Simulation summary

crystal  case  functional  remark  result
hydroxylated α-cristobalite SiO$_{2}$(101) (single silanols, 4.9 OH/nm²)  reaction O-AlMe(OiPr)* + H2O → O-AlMe(OH)* + iPrOH (co-reactant's ligand exchange; following O-H* + AlMe2(OiPr) → O-AlMe(OiPr)* + CH4; the grafted Al is bonded to one O and one OH of the surface), cell area 1.63 nm²  HSE06-D3(BJ)//r2SCAN+rVV10 with a ωB97M-V cluster correction  r2SCAN+rVV10 missed its lab check on barriers  activation barrier (from the adsorbed state) 0.46 eV; transition-state energy (relative to the separated reactants) -0.51 eV; reverse barrier (from the adsorbed products) 0.18 eV; overall barrier (largest rise from any state to a later one, desorption included) 1.51 eV
chlorine-covered germanium (110) surface  reaction SiH4(g) + Cl* → SiH3* + HCl(g) (exchange with a surface group; the two bonds swap partners) at a surface Ge atom, 1.36 nm² supercell  RPBE//r2SCAN+rVV10  not checked against measurements; includes the strain of a crowded layer  activation barrier (from the adsorbed state) 3.19 eV; transition-state energy (relative to the separated reactants) 3.24 eV; overall barrier (largest rise from any state to a later one, desorption included) 3.24 eV
Si(100) 2×1 with both atoms of every dimer bearing one Cl  etch step Cl(g) → Cl (on its neighbour Si), with none of the surface's bonds parted (the first reaction of Cl• near the Si-Si back bond of (*Si)2(*SiCl)SiCl; doped with As; As in place of a subsurface Si, two bonds from the site), 1.18 nm² supercell  HSE06-D3(BJ)//r2SCAN+rVV10  this method missed its lab check on barriers; a lower path may exist; another bond may react more easily; semilocal DFT tends to lower or remove radicals' barriers; the etchant has already bound at the start; the saddle may be that of another motion  activation barrier (from the start of the path) 0.02 eV
hydroxylated α-Al2O3(0001), with 15.3 bridging OH per nm²  reaction O-H* + O-Ta(NtBu)(NEt2)2* → (O)2Ta(NtBu)(NEt2)* + HNEt2 (later ligand exchange; following O-H* + Ta(NtBu)(NEt2)3 → O-Ta(NtBu)(NEt2)2* + HNEt2; the grafted Ta is bonded to one O and two OH of the surface), 1.37 nm² cell  r2SCAN+rVV10  this method missed its lab check on barriers  activation barrier (from the start of the path) 0.11 eV; reverse barrier (from the adsorbed products) 0.03 eV
amorphous Si$_{3}$N$_{4}$ surface terminated with 4.3 NH$_{2}$ and 4.3 NH per nm²  etch step (*N)SiF3 + HF(g) → *NH + SiF4(g) (HF breaking the last Si-N back bond, with a neighbouring group of the surface as the proton's relay; once the site has reacted with 2 HF), surface Si with pre-reaction bonds to F of 1.58, 1.58 and 1.58 Å and to N of 1.67 Å, of which the 1.67 Å one breaks, lateral cell area 1.16 nm²  rev-vdW-DF2//r2SCAN+rVV10  r2SCAN+rVV10 missed its lab check on barriers; a higher saddle may lie on the way; its edge-sharing tetrahedra may be unusually reactive; one patch of a glass that a learned potential made; one site of one small amorphous model; the surface is metastable, as it has a lower form  activation barrier (from an intermediate) 2.45 eV; transition-state energy (relative to the separated reactants) 1.53 eV